We ran PET-OMAD-S (machine-learned potential) on ordered Ga0.6In0.4Bi (I-4m2) (remark: without LO-TO splitting) and found that its top zone-centre optical mode is 173 cm-1. When Fe1 Hf1 Ti2 (Immm) is calculated with DFT-PBEsol (remark: without LO-TO splitting), the top zone-centre optical mode is 267 cm-1.